With GGA-PBEsol, we obtain for the aluminum ruthenium nickel carbide AlRuNi2C in P4/mmm a second-order elastic constant C33 of 540.3 GPa, a second-order elastic constant C44 of 85.57 GPa, a Poisson's ratio (Hill) of 0.313, a longitudinal wave velocity of the polycrystalline aggregate of 7.021 km/s, a transverse elastic wave velocity in the polycrystal of 3.661 km/s and a Debye temperature from elastic wave velocities of 546.8 K.
Calculations on yttrium nickel borocarbide (YNi2B2C) in I4/mmm with GGA-PBEsol yield a DOS near EF (about ±0.2 eV) of 0.476 states/eV per atom.
With GGA-PBEsol, we obtain for the Hg-Pt-Ga compound Hg2Pt2Ga in C2/c a calculated Eg of 0.00 eV.
With GGA-PBEsol, we obtain for Cd4HfSiO8 in P2/m a V/N of 12.0 Å³ per atom.
With rVV10, we obtain for the titanium aluminum gallium carbide Ti4AlGaC2 in P-6m2 a DOS near EF (about ±0.2 eV) of 0.359 states/eV per atom.
With LDA, we obtain for the magnesium hafnium boride MgHf2B6 in P6/mmm a V/N of 9.4 Å³ per atom.
Calculations on the Ag-Pt compound Ag5Pt2 in I4/mmm with MACE-MPA-0 (machine-learned potential) yield a Voigt–Reuss–Hill shear modulus of 38.14 GPa, a Young's modulus (Voigt–Reuss–Hill average) of 102.5 GPa, a second-order elastic constant C11 of 194.4 GPa, a second-order elastic constant C12 of 52.60 GPa, a second-order elastic constant C13 of 90.38 GPa and a second-order elastic constant C33 of 132.1 GPa.
With r²SCAN, we obtain for the Fe-Cd compound Fe8Cd in I4/mmm a ρ_calc of 8.123 g/cm³, a mean nearest-neighbour (NN) spacing of 2.442 Å, a unit cell dimension a of 8.783 Å, a lattice parameter c of 2.964 Å and a mean Cd-site bond distance (CN = 8) of 2.660 Å.
Calculations on the indium gallium aluminum antimonide In5GaAl2Sb8 in Cm ((001) biaxial strain, ε = +2%) with PET-OMat-S (machine-learned potential) yield an energy relative to the unstrained structure of 1.328 meV atom⁻¹ and a ⟨σ∥⟩ (tension positive) of 1.267 GPa.
Calculations on Ni4GeS4Se in R3m with PET-OMat-S (machine-learned potential) yield a Voigt–Reuss–Hill shear modulus of 38.79 GPa, a Young's modulus (Voigt–Reuss–Hill average) of 103.2 GPa, a second-order elastic constant C11 of 163.4 GPa, a second-order elastic constant C12 of 81.36 GPa, a second-order elastic constant C13 of 78.91 GPa and a second-order elastic constant C33 of 119.2 GPa.
Calculations on C2H6Hg in P2_1/c (2 GPa) with HSE06+D3 yield a calculated minimum direct band gap of 5.345 eV and an orientationally averaged effective hole mass (harmonic average) of 1.764 mₑ.
With r²SCAN, we obtain for the copper zirconium phosphide CuZrP2 in P4/nmm a DOS near EF (about ±0.2 eV) of 0.310 states/eV per atom.
Calculations on ordered Mg0.25Zn0.75Se in P-43m with r2SCAN+SOC yield an average electron effective mass of 0.15 mₑ.
Calculations on Fe6InSb in P4/mmm with SOGGA11 yield a calculated Eg of 0.00 eV.
As measured, unstrained Co2B (I4/mcm) has a band gap of 0 eV (a metal, no gap). With HSE, we obtain for dicobalt boride (Co2B) in P6_3/mmc (constrained to the Pt2B lattice) a calculated Eg of 0.00 eV.
Calculations on RbKAgAs in P21/m with GGA-PBEsol yield an average electron effective mass of 0.28 mₑ.